Within GGA-PBEsol, intermetallic SrAuSn$_2$ (Cmcm) (uniaxial [100] strain of +2%, laterally clamped) is found to have a calculated band gap E$_g$ of 0.00 eV.
Pb3Sn2CdS6 (C2/m) was studied in GGA-PBEsol, where its bulk elastic modulus equals 60 GPa.
Within r²SCAN, NiSbO$_2$ (C222$_1$) (ferromagnetic) is found to have a lattice parameter a of 5.152 angstrom, a lattice parameter b of 8.571 angstrom, a cell length c of 4.918 angstrom, a ρ of 6.497 g/cm^3 and an avg. NN distance r$_{NN}$ of 2.024 angstrom.
Mg$_4$HgPbSe$_4$Te$_2$ (Cm) ((010) in-plane biaxial strain of +1.5%) was studied in GGA-PBEsol, where its calculated E$_g$^dir equals 1.275 eV.